amorphous SiO2 surface with an OH density of 4.1 nm⁻², etch step (*O)3Si(OH) + HF(g) + NH3(g) → (*O)2SiF(OH) + *OH + NH3(g) (HF breaking the Si-O back bond, with NH3 as the proton's relay), Si site with initial Si–O bond lengths of 1.60, 1.63, 1.64 and 1.64 Å, cell area 1.45 nm² by HSE06-D3(BJ)//r²SCAN+rVV10 (remark: r2SCAN+rVV10 missed its lab check on barriers; a higher saddle may lie on the way; one patch of a glass that a learned potential made; one site of one small amorphous model; the saddle covers only a later part of the step; the surface is metastable, as it has a lower form) → reaction barrier with respect to the adsorbed reactant 0.89 eV, apparent activation barrier relative to the separated reactants -0.86 eV
Si(100)-(2×1) with two H per dimer, one on each dimer atom, reaction Si-H* + MoOCl4 → Si-(MoOCl4·H)*, surface cell area 1.18 nm² by rev-vdW-DF2//r²SCAN+rVV10 (remark: r2SCAN+rVV10 missed its lab check on barriers; an electron probably moves on adsorption; its electronic state is in doubt) → energy barrier with respect to the adsorbed state 0.73 eV